Computed values

| crystal | symmetry | system | measured | method | remark | result |
|---|---|---|---|---|---|---|
| CdI2-type MgI2 | - | -1.2% biaxial strain in the (0001) plane | - | GW (G0W0 from PBE) | - | calculated Eg 5.0 eV |
| ordered ZnSe0.5S0.5 | P-4m2, #115 | - | - | HSE06 | - | calculated lowest direct band-gap energy E_dir 2.860 eV |
| PbBe2Ge2 | P4/nmm, #129 | - | - | r2SCAN+D3(BJ) | - | calculated Eg 0.0 eV |
| LiNiGa4 | I4/mcm, #140 | - | - | PBE | - | lattice parameter along the a axis 6.015 Å; c-axis lattice parameter 10.36 Å |
| B2CS | R3m, #160 | - | - | PBEsol | - | calculated lowest direct band-gap energy E_dir 2.782 eV |
| cuprite Cu2O | - | -1.2% biaxial strain in the (001) plane | - | MACE-MPA-0 (machine-learned potential) | - | strain-induced change in total energy 0.726 meV atom⁻¹; mean in-plane stress σ∥ (positive = tensile) -0.707 GPa |
| VWTaC3 | P3m1 | - | - | MS2 | doubtful: it includes the strain energy of another functional's geometry | formation energy from the elements -0.2 eV per atom |
| ordered Hf0.5Ti0.5O2 | Pmmm, #47 | +0.75% uniaxial strain along [010] | - | rSCAN | doubtful | electron band mass 1.05 m_0 |
| EuGa2S2Se2 | Pm | +1.5% biaxial strain in the (001) plane | - | PBE | - | maximum spin magnetic moment on a single atom 6.648 μB; strain-induced change in total energy 1.792 meV atom⁻¹; mean in-plane stress σ∥ (positive = tensile) 0.836 GPa |
| ordered In0.5Ga0.25Al0.25As0.75P0.25 | Cm, #8 | -1.2% biaxial strain in the (001) plane | - | PET-OMat-S (machine-learned potential) | - | strain-induced change in total energy 2.393 meV atom⁻¹; mean in-plane stress σ∥ (positive = tensile) -1.266 GPa |
| MoSi2-type OsAl2 | - | +1.6% biaxial strain in the (001) plane, other dimensions held | - | PBE+SOC | - | calculated Eg 0.2 eV |
| Fe2CoNi | P4/mmm, #123 | - | - | PET-OMat-S (machine-learned potential) | - | formation energy from the elements 0.0 eV per atom |
| GaSe | - | two-dimensional crystal | - | PBEsol | - | formation energy from the elements -0.5 eV per atom |
| cubic BaMoO3 | - | - | formation enthalpy = -2.506 eV/atom (298 K) | WC | - | formation energy from the elements -2.7 eV per atom |
| ordered Sn0.25Ge0.5Si0.25O2 | C2/m, #12 | +0.5% uniaxial strain along [001] | - | PBE+D3(BJ) | - | electron band mass 0.25 m_0 |
| La2O2Se | P-3m1, #164 | +1% uniaxial strain along [0001] | - | PET-OMat-S (machine-learned potential) | - | strain-induced change in total energy 0.825 meV atom⁻¹; uniaxial normal stress (compression negative) 1.212 GPa |